When ordered ZnSn0.5Ge0.5N2 (I-4) is calculated with PET-OMat-S+D3(BJ) (machine-learned potential), the lowest zone-center optical phonon frequency (negative if imaginary) is 148.1 1/cm, the direction-averaged lattice contribution to the thermal conductivity at 300 K is 41.54 W/(m K), the basal-plane (⊥ c) lattice thermal conductivity at T = 300 K is 41.31 W/(m K), the κph ∥ c at 300 K is 41.99 W/(m K) and the average κL at 300 K (isotopically pure) is 45.19 W/(m K). We ran r2SCAN+D3(BJ) on BaO4 (P2/m) (on the lattice of CaO4) and found that its lowest zone-center optical phonon frequency (negative if imaginary) is -187.3 1/cm. We ran PBEsol on YNiZnSi2 (I-4m2) and found that its lowest zone-center optical phonon frequency (negative if imaginary) is 118.5 1/cm. When LuCoPO (P4/nmm) ((001) in-plane biaxial strain of -0.75%) is calculated with PBEsol, the lowest zone-center optical phonon frequency (negative if imaginary) is 73.49 1/cm. We ran PBEsol on Ca2Co4B4ON (Cmmm) and found that its lowest zone-center optical phonon frequency (negative if imaginary) is 171.6 1/cm. We ran PBEsol on ordered Mg0.75Zn0.25S0.25Te0.75 (R3m) and found that its lowest zone-center optical phonon frequency (negative if imaginary) is 29.32 1/cm, its one-third of the trace of the high-frequency dielectric tensor is 6.144 and its directionally averaged long-wavelength refractive index is 2.479. When Cr2Mn3Al (P4/mmm) is calculated with PBEsol, the lowest zone-center optical phonon frequency (negative if imaginary) is 96.04 1/cm. We ran HSE06 on W2RuNi (P4/mmm) and found that its lowest zone-center optical phonon frequency (negative if imaginary) is 112.7 1/cm. We ran rev-vdW-DF2 on Sr2CdBr6 (P-31m) (at p = 1.5 GPa) and found that its lowest zone-center optical phonon frequency (negative if imaginary) is -29.93 1/cm. When TaNbCo3Cu (R3m) (-1.5% biaxial strain in the (0001) plane) is calculated with r2SCAN, the lowest zone-center optical phonon frequency (negative if imaginary) is -83.49 1/cm. We ran PET-OMAD-S+D3(BJ) (machine-learned potential) on InGa3Te3S (P3m1) (-1% biaxial strain in the (0001) plane) and found that its lowest zone-center optical phonon frequency (negative if imaginary) is 23.38 1/cm. When HfSnO4 (Cmmm) is calculated with r2SCAN, the lowest zone-center optical phonon frequency (negative if imaginary) is 123.0 1/cm, the direction-averaged lattice contribution to the thermal conductivity at 300 K is 34.10 W/(m K) and the average κL at 300 K (isotopically pure) is 34.77 W/(m K). When Ru2O3 (Immm) is calculated with SevenNet-l3i5 (machine-learned potential), the lowest zone-center optical phonon frequency (negative if imaginary) is 122.0 1/cm. When rutile SnO2 (P42/mnm) (-1.2% biaxial strain in the (100) plane) is calculated with r2SCAN, the lowest zone-center optical phonon frequency (negative if imaginary) is 115.4 1/cm. We ran MACE-MPA-0 (machine-learned potential) on TiNi2P2 (P-3m1) and found that its lowest zone-center optical phonon frequency (negative if imaginary) is 131.7 1/cm. We ran r2SCAN+D3(BJ) on Sn3Pt2S8Se2 (P3m1) (ε_[11-20] = -1%, uniaxial) and found that its lowest zone-center optical phonon frequency (negative if imaginary) is 13.93 1/cm. We ran PBEsol on Mg2Pd3Sb (P-3m1) ((0001) in-plane biaxial strain of +2.4%) and found that its lowest zone-center optical phonon frequency (negative if imaginary) is 58.39 1/cm. We ran GFN1-xTB (tight binding) on ordered Ge0.5Si2.5C (Amm2) and found that its lowest zone-center optical phonon frequency (negative if imaginary) is 66.67 1/cm. We ran SevenNet-l3i5 (machine-learned potential) on BaWF6 (Fm-3m) (ε_[001] = +1%, uniaxial) and found that its lowest zone-center optical phonon frequency (negative if imaginary) is 23.72 1/cm. When ZrSnPtS6 (P3m1) (strained +2.25% in shear between [11-20] and [1-100]) is calculated with rVV10, the lowest zone-center optical phonon frequency (negative if imaginary) is 25.49 1/cm. We ran r2SCAN on HfBi2 (P4/nmm) and found that its lowest zone-center optical phonon frequency (negative if imaginary) is 48.33 1/cm. When Sn2Pb3S2Te3 (Cm) is calculated with PET-MAD-S 1.6 (machine-learned potential), the lowest zone-center optical phonon frequency (negative if imaginary) is 27.64 1/cm. When NaBaIrH6 (F-43m) is calculated with r2SCAN, the lowest zone-center optical phonon frequency (negative if imaginary) is 102.0 1/cm, the one-third of the trace of the high-frequency dielectric tensor is 3.474, the directionally averaged long-wavelength refractive index is 1.864 and the signed birefringence (nε − nω) is 0.000. We ran HSE06 on CaZrPd2 (P4/mmm) and found that its lowest zone-center optical phonon frequency (negative if imaginary) is 89.24 1/cm.